| Crystal | Space group | Case | Method | Remark | Reduction of the lattice thermal conductivity at 300 K [%] | Added thermal resistivity at 300 K [m K/kW] |
|---|---|---|---|---|---|---|
| 4H-SiC | P63mc | Fe on C's site, 4H polytype, quasi-cubic (k) C site, charge +1, 1 unpaired electron, Fe relaxed off the site, like an interstitial beside a vacancy, no free-carrier scattering, 1e20 defects/cm³, averaged over directions | PBEsol (partly with r2SCAN force constants) + T-matrix and Boltzmann transport | the same calculation in r2SCAN missed its lab check on dopants that give free carriers; the defect's scattering is probably a little low; leaves out scattering by the defect's spin or reorientation; may not be converged in the phonon mesh; from a small supercell, whose images affect the defect strongly | 72 | 6.0 |